Computed values

Task: estimate the r2SCAN+rVV10 result for ThTe<sub>5</sub> (P4/nmm, no. 129).
Answer: crystallographic density D<sub>x</sub> 7.20 g/cc, cohesive energy (E<sub>coh</sub>) 3.80 eV atom⁻¹ and DOS at E<sub>F</sub> 0.516 per eV per atom

Q: What does DFT (r2SCAN) give for PtGeS (Pmn2<sub>1</sub>, no. 31)?
A: The crystallographic density D<sub>x</sub> is 9.41 g/cc, the E<sub>compound</sub> − E<sub>competing</sub> phases is 25 meV/atom and the cohesive energy (E<sub>coh</sub>) is 4.82 eV atom⁻¹.

Task: estimate the DFT (r2SCAN) result for D023 Pd<sub>3</sub>Tl.
Answer: crystallographic density D<sub>x</sub> 13.15 g/cc, E<sub>compound</sub> − E<sub>competing</sub> phases -30 meV/atom, cohesive energy (E<sub>coh</sub>) 3.84 eV atom⁻¹ and DOS at E<sub>F</sub> 0.20 per eV per atom

Task: estimate the DFT (r2SCAN) result for YIn<sub>2</sub> (Cmmm, no. 65).
Answer: crystallographic density D<sub>x</sub> 6.95 g/cc, E<sub>compound</sub> − E<sub>competing</sub> phases 17 meV/atom, cohesive energy (E<sub>coh</sub>) 3.55 eV atom⁻¹ and DOS at E<sub>F</sub> 0.44 per eV per atom

Q: What does DFT (r2SCAN) give for GaAsP<sub>2</sub>O<sub>8</sub> (P1, no. 1)?
A: The crystallographic density D<sub>x</sub> is 3.32 g/cc and the cohesive energy (E<sub>coh</sub>) is 4.99 eV atom⁻¹.

Task: estimate the DFT (r2SCAN) result for NaAlSi (P4/nmm, no. 129).
Answer: crystallographic density D<sub>x</sub> 2.10 g/cc, E<sub>compound</sub> − E<sub>competing</sub> phases -102 meV/atom, cohesive energy (E<sub>coh</sub>) 3.26 eV atom⁻¹ and DOS at E<sub>F</sub> 0.13 per eV per atom

Task: estimate the DFT (r2SCAN) result for LaBiTe (P4/nmm).
Answer: crystallographic density D<sub>x</sub> 7.96 g/cc, E<sub>compound</sub> − E<sub>competing</sub> phases -78 meV/atom, cohesive energy (E<sub>coh</sub>) 4.25 eV atom⁻¹ and DOS at E<sub>F</sub> 0.11 per eV per atom

Task: estimate the DFT (r2SCAN) result for NaLiHg2 (Fm-3m).
Answer: crystallographic density D<sub>x</sub> 8.30 g/cc, E<sub>compound</sub> − E<sub>competing</sub> phases 48 meV/atom, cohesive energy (E<sub>coh</sub>) 1.17 eV atom⁻¹ and DOS at E<sub>F</sub> 0.36 per eV per atom

Q: What does r2SCAN+rVV10 give for beryllium diazide (Be(N<sub>3</sub>)<sub>2</sub>) (P4<sub>2</sub>/m, no. 84)?
A: The crystallographic density D<sub>x</sub> is 1.70 g/cc, the E<sub>compound</sub> − E<sub>competing</sub> phases is 472 meV/atom and the cohesive energy (E<sub>coh</sub>) is 4.53 eV atom⁻¹.

Task: estimate the DFT (r2SCAN) result for ordered Ba<sub>0.5</sub>Sr<sub>0.5</sub>Si<sub>2</sub> (I-4m2, no. 119).
Answer: crystallographic density D<sub>x</sub> 3.85 g/cc, E<sub>compound</sub> − E<sub>competing</sub> phases 49 meV/atom, cohesive energy (E<sub>coh</sub>) 4.14 eV atom⁻¹ and DOS at E<sub>F</sub> 0.32 per eV per atom

Q: What does DFT (r2SCAN) give for ZrNbGa (P6<sub>3</sub>/mmc, no. 194)?
A: The crystallographic density D<sub>x</sub> is 7.67 g/cc, the cohesive energy (E<sub>coh</sub>) is 5.44 eV atom⁻¹ and the DOS at E<sub>F</sub> is 0.421 per eV per atom.

Q: What does DFT (PBEsol) give for Mo<sub>2</sub>TcAl<sub>2</sub>Si<sub>4</sub> (C222, no. 21)?
A: The crystallographic density D<sub>x</sub> is 6.23 g/cc and the DOS at E<sub>F</sub> is 0.30 per eV per atom.